Simulation summary

When Cr_i migration in tetragonal Ta (#136) is calculated with r2SCAN meta-GGA (remark: this method missed its lab check), the energy of the highest saddle above the substitutional guest is 3.65 eV.